Simulation summary

Compound  Space group  Theory  Result
C14H10ClN3Pd  C2/c  r2SCAN+rVV10  mean Bader charge (Pd) 0.80 e; mean Bader charge (C) 0.20 e; mean Bader charge (N) -1.24 e; mean Bader charge (H) 0.08 e; mean Bader charge (Cl) -0.64 e
Gd2AlGe6  C2/m  r2SCAN  mean Bader charge (Gd) 1.50 e; mean Bader charge (Al) 1.71 e; mean Bader charge (Ge) -0.78 e
Cs4PbCl6  R-3c  r2SCAN+rVV10  mean Bader charge (Cs) 0.86 e; mean Bader charge (Pb) 1.27 e; mean Bader charge (Cl) -0.79 e
SrLa2Pd4As4  Pmmm  r2SCAN  mean Bader charge (Sr) 1.42 e; mean Bader charge (La) 1.64 e; mean Bader charge (Pd) -0.50 e; mean Bader charge (As) -0.67 e
ThNp2F11  Ibam  r2SCAN+U  mean Bader charge (Th) 3.09 e; mean Bader charge (Np) 2.68 e; mean Bader charge (F) -0.77 e
Ag2ZnSnTe4  I-4  r2SCAN+rVV10  mean Bader charge (Ag) 0.14 e; mean Bader charge (Zn) 0.58 e; mean Bader charge (Sn) 0.81 e; mean Bader charge (Te) -0.42 e
Ca7Ni4Si13  P4/m  r2SCAN  mean Bader charge (Ca) 1.32 e; mean Bader charge (Ni) -0.74 e; mean Bader charge (Si) -0.48 e
Li11Nb12O36  P1  r2SCAN  mean Bader charge (Li) 0.91 e; mean Bader charge (Nb) 2.88 e; mean Bader charge (O) -1.24 e
Ba3AlSn2O9  P-3m1  r2SCAN  mean Bader charge (Ba) 1.57 e; mean Bader charge (Al) 2.60 e; mean Bader charge (Sn) 2.57 e; mean Bader charge (O) -1.38 e
GdNi2P2  I4/mmm  r2SCAN  mean Bader charge (Gd) 1.60 e; mean Bader charge (Ni) -0.03 e; mean Bader charge (P) -0.77 e
nickel phosphate (Ni3(PO4)2)  P-1  r2SCAN+U  mean Bader charge (Ni) 1.41 e; mean Bader charge (P) 3.87 e; mean Bader charge (O) -1.50 e
La8Ir3Te4Se  R-3m  r2SCAN+rVV10  mean Bader charge (La) 1.54 e; mean Bader charge (Ir) -1.95 e; mean Bader charge (Te) -1.27 e; mean Bader charge (Se) -1.38 e